According to DFT-PBEsol, the point defect V<sub>I</sub>[0] in Ra<sub>2</sub>AsI [No. 166] (28-atom host supercell) (remark: doubtful: the moment doesn't fit the electron count, so bands are partly filled on this k-mesh) has a total spin moment m<sub>s</sub> of the cell of 0.750 μ_B and a maximum spin magnetic moment on a single atom of 0.013 μ_B.